First-principles data

## monoclinic ordered In0.4Ga0.4Al0.2P [Cm], Ru_Ga center (site 1 of 2), 1/6 substitution
LDA results
remark: doubtful: the moment doesn't fit the electron count, so bands are partly filled on this k-mesh
M_tot per cell: 0.887 μ_B
maximum site-projected spin moment: 0.353 μ_B

## ZrPtS2Se2, I_S center (next to 1 Pt and 2 Zr) in a sheet, dopant: I, 8.33%
PBEsol results
M_tot per cell: 1 μ_B
maximum site-projected spin moment: 0.362 μ_B

## rhombohedral lithium hydride [R-3m], V_H⁰ center, biaxial ε∥ = -2.4% on (111), 54 atoms/cell
r2SCAN+rVV10 results
M_tot per cell: 1 μ_B
maximum site-projected spin moment: 0.033 μ_B

## AlVO4 [I-4m2], Hg substituting for Al, 1 in 5
LDA results
remark: doubtful
M_tot per cell: 0.145 μ_B
maximum site-projected spin moment: 0.014 μ_B

## Mn2V2O7 [C2/m], neutral O vacancy (3-fold site), 33-atom cell
r2SCAN+rVV10 results
M_tot per cell: 32 μ_B
maximum site-projected spin moment: 3.873 μ_B

## ScGa2AlO6 [R3], neutral Ga vacancy (site 2 of 2), 40-atom cell
PBEsol results
M_tot per cell: 2.999 μ_B
maximum site-projected spin moment: 0.294 μ_B

## trigonal ordered ZnS0.5Se0.5 [P3m1], V_Zn⁰ center (next to 1 S and 3 Se), 36-atom host supercell
PW91 results
remark: doubtful: the moment doesn't fit the electron count, so bands are partly filled on this k-mesh
M_tot per cell: 0.750 μ_B
maximum site-projected spin moment: 0.173 μ_B

## rhombohedral ordered ZnS0.2Te0.8 [R3m], Sb_Zn center (site 2 of 5), 1/20 substitution
PBEsol results
remark: doubtful: the moment doesn't fit the electron count, so bands are partly filled on this k-mesh
M_tot per cell: 0.783 μ_B
maximum site-projected spin moment: 0.202 μ_B

## Co3Sn2S2 [R-3m], neutral Co-on-Sn antisite (6-fold site), 28-atom cell
PBEsol results
remark: doubtful: the moment doesn't fit the electron count, so bands are partly filled on this k-mesh
M_tot per cell: 3.968 μ_B
maximum site-projected spin moment: 2.088 μ_B

## trigonal cadmium zinc telluride CdZn2Te3 [P3m1], F_i⁰ center, 24-atom host supercell
LDA results
remark: doubtful
M_tot per cell: 0.000 μ_B
maximum site-projected spin moment: 0.000 μ_B

## Si3H, V_Si⁰ center (site 2 of 3) in a sheet, 32-atom host supercell
vdW-DF2 results
remark: doubtful
M_tot per cell: 0.143 μ_B
maximum site-projected spin moment: 0.025 μ_B

## monoclinic ordered ZnSn0.5Si0.5O3 [P21/c], Ga_Si center, 1/4 substitution
PBEsol results
M_tot per cell: 0.978 μ_B
maximum site-projected spin moment: 0.071 μ_B

## monoclinic ordered CdS0.6Se0.4 [Cm], Bi_Se center (site 2 of 2), dopant: Bi, 25%
PBEsol results
remark: doubtful
M_tot per cell: 0.332 μ_B
maximum site-projected spin moment: 0.149 μ_B

## trigonal Ga3PAs2 [P3m1], V_P⁰ center, 24-atom host supercell
PBE results
remark: doubtful: the moment doesn't fit the electron count, so bands are partly filled on this k-mesh
M_tot per cell: 0.774 μ_B
maximum site-projected spin moment: 0.039 μ_B

## monoclinic ordered Ge1.5Si1.5N4 [Pm], V_Si⁰ center (site 2 of 3), 42-atom host supercell
PBE+D3 results
remark: doubtful: the moment doesn't fit the electron count, so bands are partly filled on this k-mesh
M_tot per cell: 2.825 μ_B
maximum site-projected spin moment: 0.482 μ_B

## cubic ordered KMg0.5Zn0.5F3 [Fm-3m], Tl_Mg center, dopant: Tl, 14.3%
HSEsol results
M_tot per cell: 1 μ_B
maximum site-projected spin moment: 0.210 μ_B

## Bi3SbSe3Te3, I_Se center (next to 3 Bi) in a sheet, 1/6 substitution
PBE results
remark: doubtful
M_tot per cell: 0.280 μ_B
maximum site-projected spin moment: 0.019 μ_B

## trigonal cadmium zinc selenide CdZn2Se3 [P3m1], In_Cd center (site 2 of 2), 1/6 substitution
RPBE results
remark: doubtful: the moment doesn't fit the electron count, so bands are partly filled on this k-mesh
M_tot per cell: 0.778 μ_B
maximum site-projected spin moment: 0.186 μ_B

## CdZn4S5 [Cm], neutral Zn vacancy (site 4 of 4), 30-atom cell
PBEsol results
remark: doubtful
M_tot per cell: 0.292 μ_B
maximum site-projected spin moment: 0.037 μ_B

## tetragonal ordered Hf0.5Zr0.5GeO4 [I-4], In_Ge center (site 1 of 2), 1/4 substitution
PBE results
remark: doubtful
M_tot per cell: 1 μ_B

## brownmillerite Sr2In2O5, P_O center (site 3 of 3), dopant: P, 10%
PBEsol results
M_tot per cell: 0.999 μ_B
maximum site-projected spin moment: 0.364 μ_B

## tetragonal ordered Mo0.5W0.5O3 [P4mm], P_O center (next to 1 W), 16.7% P-doped, under +1.5% (001) epitaxial strain
PBEsol results
M_tot per cell: 1.08 μ_B
maximum site-projected spin moment: 0.389 μ_B

## spinel CdCr2Se4 [Fd-3m], Ti substituting for Cr, 25% Ti
PBEsol results
remark: doubtful: the moment doesn't fit the electron count, so bands are partly filled on this k-mesh
M_tot per cell: 9.86 μ_B
maximum site-projected spin moment: 2.993 μ_B

## monoclinic ordered H2Mg0.5Zn0.5O2 [C2/m], Cu_Mg center, 1/4 substitution
r2SCAN+D4 results
M_tot per cell: 1 μ_B
maximum site-projected spin moment: 0.713 μ_B

## WMoS2Se2 [P-6m2], Sb substituting for W, 1 in 4
LDA results
remark: doubtful
M_tot per cell: 0.010 μ_B
maximum site-projected spin moment: 0.002 μ_B

## orthorhombic beryllium cobalt oxide BeCo2O3 [Imm2], V_Be⁰ center, 30-atom host supercell
PBE results
M_tot per cell: 0.000 μ_B
maximum site-projected spin moment: 2.266 μ_B

## tetragonal Th2N2Se [I4/mmm], As_Se center, 1/5 substitution
PBEsol results
remark: doubtful: the moment doesn't fit the electron count, so bands are partly filled on this k-mesh
M_tot per cell: 0.552 μ_B
maximum site-projected spin moment: 0.234 μ_B

## defect chalcopyrite cadmium selenogallate, V_Cd⁰ center, 35-atom host supercell
PBEsol results
remark: doubtful: the moment doesn't fit the electron count, so bands are partly filled on this k-mesh
M_tot per cell: 1.188 μ_B
maximum site-projected spin moment: 0.100 μ_B

## cubic ordered Mg0.5Zn0.5Al2O4 [F-43m], N_O center (next to 3 Al and 1 Mg), dopant: N, 12.5%
PBE results
M_tot per cell: 1 μ_B
maximum site-projected spin moment: 0.486 μ_B

## orthorhombic barium scandium tantalum oxide Ba2ScTaO6 [Amm2], N_O center (next to 2 Ta), 1/18 substitution
WC results
remark: doubtful: the moment doesn't fit the electron count, so bands are partly filled on this k-mesh
M_tot per cell: 0.557 μ_B
maximum site-projected spin moment: 0.294 μ_B

## trigonal ordered MoS0.5SeTe0.5 [P3m1], V_Se⁰ center (site 2 of 2), 24-atom host supercell
r²SCAN results
remark: doubtful
M_tot per cell: 0.112 μ_B
maximum site-projected spin moment: 0.035 μ_B

## orthorhombic Ca3GeO [Imma], H_i⁰ center, 30-atom host supercell
LDA results
remark: doubtful
M_tot per cell: 0.000 μ_B
maximum site-projected spin moment: 0.000 μ_B